Formula  Symmetry  Case  Method  Remark  Result  lab value
Ga3Al2P2Bi3  R3m  -  DFT-HSE06  -  density of states within about 0.2 eV of the Fermi energy 0.024 states/eV per atom  -
GeNNiSr  P4/nmm, #129  -  OFR2  doubtful  density of states within about 0.2 eV of the Fermi energy 0.292 states/eV per atom  -
BaCuGe₂Pt  I4̄m2, #119  -  DFT-r2SCAN  -  density of states within about 0.2 eV of the Fermi energy 0.512 states/eV per atom  -
NbPdPtRh  I4̄m2, #119  -  r²SCAN+SOC  -  density of states within about 0.2 eV of the Fermi energy 0.622 states/eV per atom; average Fermi velocity 3.692 10⁵ m/s  -
F₆FeTa  Fm3̄m, #225  +1% uniaxial deformation along [001]  DFT-r2SCAN  -  density of states within about 0.2 eV of the Fermi energy 0.629 states/eV per atom; spin polarization ratio near the Fermi energy -100 %; highest spin moment of any atom 3.424 μB; strain energy -3.994 meV/atom; uniaxial tensile stress (negative in compression) 0.507 GPa  -
CaCo₂SiSn  I4mm, #107  -  DFT (LDA)  -  density of states within about 0.2 eV of the Fermi energy 0.478 states/eV per atom  -
Pt₃SbZn₂  P3̄m1, #164  -  OFR2  -  density of states within about 0.2 eV of the Fermi energy 0.310 states/eV per atom  -
Hf₂NS  P6₃/mmc, #194  -  SOGGA  -  density of states within about 0.2 eV of the Fermi energy 0.397 states/eV per atom  -
Au  -  +1% uniaxial deformation along [110]  DFT-r2SCAN  -  density of states within about 0.2 eV of the Fermi energy 0.270 states/eV per atom; average Fermi velocity 14.26 10⁵ m/s; orientationally averaged unscreened plasma frequency 9.140 eV; product of resistivity and electron mean free path, averaged over directions 8.521 10⁻¹⁶ Ω m²; strain energy 0.350 meV/atom; uniaxial tensile stress (negative in compression) 0.662 GPa  unstrained Au (Fm-3m): plasma energy = 9.01 eV (unscreened Drude value)
epsilon-Fe2N-type CV₂  -  -  r²SCAN+SOC  -  density of states within about 0.2 eV of the Fermi energy 0.482 states/eV per atom  -
Al₅Pt₄Rh  P4/mmm, #123  -  DFT (LDA)  -  density of states within about 0.2 eV of the Fermi energy 0.392 states/eV per atom  -
Co₂HfSi₂  I4/mmm, #139  +2.4% shear deformation between [100] and [001]  AM05  -  density of states within about 0.2 eV of the Fermi energy 0.511 states/eV per atom; strain energy 2.880 meV/atom; shear stress σs 2.973 GPa  -
SrMgPdSi2  I-4m2  -  DFT (LDA)  -  density of states within about 0.2 eV of the Fermi energy 0.313 states/eV per atom  -
Ag₃InZr₄  P4/mmm, #123  -  DFT-PBEsol  -  density of states within about 0.2 eV of the Fermi energy 0.921 states/eV per atom  -
Hf₂In₂N  R3̄m, #166  -  AM05  -  density of states within about 0.2 eV of the Fermi energy 0.377 states/eV per atom  -
NiCuN  P4/nmm  at 12 GPa  DFT-r2SCAN  -  density of states within about 0.2 eV of the Fermi energy 0.441 states/eV per atom  -
Ag₃Au₂  R3̄m, #166  -  DFT-PBEsol  -  density of states within about 0.2 eV of the Fermi energy 0.266 states/eV per atom  -
Si₆TaTiZr  P2, #3  -  BLYP  -  density of states within about 0.2 eV of the Fermi energy 0.338 states/eV per atom  -
HfVW  P4/nmm, #129  -  vdW-DF2  -  density of states within about 0.2 eV of the Fermi energy 1.376 states/eV per atom  -
CInTi₂  R3m, #160  -  r²SCAN+SOC  -  density of states within about 0.2 eV of the Fermi energy 0.296 states/eV per atom; average Fermi velocity 4.627 10⁵ m/s  -
AlCaSr₂  P4/mmm, #123  -  r²SCAN+SOC  -  density of states within about 0.2 eV of the Fermi energy 0.737 states/eV per atom; average Fermi velocity 3.929 10⁵ m/s  -
MoPdTa₄  P4/mmm, #123  -  r²SCAN+SOC  -  density of states within about 0.2 eV of the Fermi energy 0.856 states/eV per atom  -
CoCuSn₂  P3̄m1, #164  -  r²SCAN+rVV10  -  density of states within about 0.2 eV of the Fermi energy 0.583 states/eV per atom; average Fermi velocity 5.902 10⁵ m/s; orientationally averaged unscreened plasma frequency 6.040 eV; Drude plasma frequency for light polarized in the basal plane 6.759 eV; Drude plasma frequency for light polarized along c 4.250 eV; product of resistivity and electron mean free path, averaged over directions 9.227 10⁻¹⁶ Ω m²  -
AgYSn2  P4/mmm  on the lattice of MgYSn2  SCAN  -  density of states within about 0.2 eV of the Fermi energy 0.443 states/eV per atom  -